ruthenium at the Σ13 (510) symmetric tilt boundary about the [001] axis in fcc copper, substitutional at Cu site, 1.02 solute atoms/nm²
functional: LDA + Landauer transport
remark: the same calculation in r2SCAN missed its lab check on pure metals' clean boundaries; what a magnetic solute adds depends strongly on the functional; the functionals differ on the solute's moment; may not be converged; its magnetic state is unsure
spin-up specific resistance: 0.521 fΩ m²
spin-down channel area-specific resistance: 0.521 fΩ m²